Q: What does DFT (r2SCAN) give for orthorhombic Nb12WAl3 (Pmmm)?
A: The CIE 1976 lightness is 83, the a* is 0.00, the CIELAB b* is 3 and the C* (CIELAB color) is 3.

Q: What does DFT (r2SCAN) give for tetragonal Pt2Au (I4/mmm)?
A: The avg. Im ε_inter for λ from 800 to 2500 nm is 54.